Computed values

Compound  Space group  System  Method  Result
IrB  P63/mmc  -  HSE12s  density of states within about 0.2 eV of the Fermi level 0.116 states/eV per atom
Sc4Sb3S  Cmmm  -  DFT (r2SCAN)  density of states within about 0.2 eV of the Fermi level 0.311 states/eV per atom
tetragonal MnAl2  P4/mmm, no. 123  -  WC  density of states within about 0.2 eV of the Fermi level 0.538 states/eV per atom; mean Fermi velocity 3.913 10⁵ m/s; spin polarisation near the Fermi level -7.49 %; largest spin moment on one atom 1.460 μB
tetragonal CuIn2  P4/mmm, no. 123  -  hybrid DFT (HSE06)  density of states within about 0.2 eV of the Fermi level 0.312 states/eV per atom; mean Fermi velocity 13.03 10⁵ m/s
L12 PtPd3  -  (001)-plane biaxial strain: -3%  SCAN  density of states within about 0.2 eV of the Fermi level 1.625 states/eV per atom; energy relative to the unstrained cell 16.54 meV/atom; mean in-plane stress, positive in tension -6.536 GPa
tetragonal LaZn3Ga  I4mm, no. 107  -  r²SCAN+rVV10  density of states within about 0.2 eV of the Fermi level 0.373 states/eV per atom
cubic Zn  Fm-3m, no. 225  -  HISS  density of states within about 0.2 eV of the Fermi level 0.279 states/eV per atom
trigonal K2AlF6  P-3m1, no. 164  -  DFT (LDA)  density of states within about 0.2 eV of the Fermi level 1.347 states/eV per atom
tetragonal Au2AgZn  P4/mmm, no. 123  at 6 GPa  HISS  density of states within about 0.2 eV of the Fermi level 0.226 states/eV per atom; mean Fermi velocity 12.79 10⁵ m/s
tetragonal MgScZr2N  P4/mmm, no. 123  -  DFT (LDA)  density of states within about 0.2 eV of the Fermi level 0.479 states/eV per atom
Ti3W3Ge2Si  P-62m  -  DFT (LDA)  density of states within about 0.2 eV of the Fermi level 0.829 states/eV per atom
Y2C  P-3m1  -  AM05  density of states within about 0.2 eV of the Fermi level 1.004 states/eV per atom; mean Fermi velocity 2.264 10⁵ m/s
Cu3Si  P4/mmm  on the lattice of Ru3Si  DFT (LDA)  density of states within about 0.2 eV of the Fermi level 0.290 states/eV per atom; mean Fermi velocity 8.378 10⁵ m/s
Nb2Cu  P4/nmm  on the lattice of Nb2Au  r²SCAN+SOC  density of states within about 0.2 eV of the Fermi level 0.787 states/eV per atom
tetragonal Mg3ZnAg2  P4/mmm, no. 123  -  DFT (r2SCAN)  density of states within about 0.2 eV of the Fermi level 0.283 states/eV per atom; Drude plasma energy (mean over directions) 7.766 eV; Drude plasma energy (in the basal plane) 7.928 eV; Drude plasma energy (along c) 7.430 eV; resistivity times mean free path, ρλ (mean over directions) 10.54 10⁻¹⁶ Ω m²; resistivity times mean free path, ρλ (in the basal plane) 10.09 10⁻¹⁶ Ω m²
Co2RhAl  P4/mmm  -  r²SCAN+SOC  density of states within about 0.2 eV of the Fermi level 0.643 states/eV per atom; largest spin moment on one atom 1.864 μB; largest orbital moment on one atom, in size 0.072 μB
rhombohedral CrPbS2  R-3m, no. 166  -  DFT (LDA)  density of states within about 0.2 eV of the Fermi level 0.555 states/eV per atom; mean Fermi velocity 3.680 10⁵ m/s; spin polarisation near the Fermi level 79.99 %; largest spin moment on one atom 2.773 μB
Co2AlSi2  P-3m1  -  DFT (PBEsol)  density of states within about 0.2 eV of the Fermi level 0.293 states/eV per atom; Drude plasma energy (mean over directions) 4.474 eV; Drude plasma energy (in the basal plane) 4.783 eV; Drude plasma energy (along c) 3.780 eV; resistivity times mean free path, ρλ (mean over directions) 14.01 10⁻¹⁶ Ω m²; resistivity times mean free path, ρλ (in the basal plane) 12.03 10⁻¹⁶ Ω m²
orthorhombic Ag4Si  Cmmm, no. 65  -  DFT (r2SCAN)  density of states within about 0.2 eV of the Fermi level 0.334 states/eV per atom; Drude plasma energy (mean over directions) 7.161 eV; resistivity times mean free path, ρλ (mean over directions) 10.26 10⁻¹⁶ Ω m²
hexagonal LaIrSb  P6_3/mmc, no. 194  -  DFT (r2SCAN)  density of states within about 0.2 eV of the Fermi level 0.972 states/eV per atom; Drude plasma energy (mean over directions) 4.113 eV; Drude plasma energy (in the basal plane) 4.346 eV; Drude plasma energy (along c) 3.602 eV; resistivity times mean free path, ρλ (mean over directions) 12.22 10⁻¹⁶ Ω m²; resistivity times mean free path, ρλ (in the basal plane) 12.25 10⁻¹⁶ Ω m²
HfZrMoPd  P4mm  -  WC  density of states within about 0.2 eV of the Fermi level 0.671 states/eV per atom; mean Fermi velocity 3.869 10⁵ m/s
tetragonal LaRuAsO  P4/nmm, no. 129  -  DFT (r2SCAN)  density of states within about 0.2 eV of the Fermi level 0.253 states/eV per atom
orthorhombic Zr2Co2Ag  Immm, no. 71  (001)-plane biaxial strain: +1.5%  HSEsol  density of states within about 0.2 eV of the Fermi level 0.454 states/eV per atom; spin polarisation near the Fermi level -8.92 %; largest spin moment on one atom 1.470 μB; energy relative to the unstrained cell 3.021 meV/atom; mean in-plane stress, positive in tension 2.081 GPa
trigonal Hf3ZrN2S2  P3m1, no. 156  in the unit cell of Hf3ZrC2S2  hybrid DFT (HSE06)  density of states within about 0.2 eV of the Fermi level 0.358 states/eV per atom